Calculated properties

compound; space group; method; remark; energy relative to the composition-weighted average of TiCu3 and TiCo3 in their Pm-3m forms [meV atom⁻¹]
Ti2Co5Cu; I4/mmm, tetragonal; EAM (force field); doubtful: the cell and its end members may not have kept one structure; 2.793